{"compound": "bare buckled-dimer Ge(100)-p(2×2) + F (1.6 nm⁻²)", "system": "recoil ejection of GeF from the surface, GeF group with 3 Ge–Ge bonds to the solid and its Ge at 1.68 Å below the outermost atom, launched as a whole with 5.713 eV along the outward normal, 1.28 nm² surface cell, T = 0 K, single trajectory", "method": "r2SCAN molecular dynamics", "kinetic energy of the GeF along the normal (at 15.78 fs) [eV]": 4.95, "kinetic energy of the GeF along the normal (at 33.19 fs) [eV]": 3.38, "kinetic energy of the GeF along the normal (at 52.72 fs) [eV]": 2.44, "kinetic energy of the GeF along the normal (at 75.6 fs) [eV]": 1.87, "kinetic energy of the GeF along the normal (at 105.02 fs) [eV]": 1.35, "kinetic energy of the GeF along the normal (at 134.44 fs) [eV]": 0.93}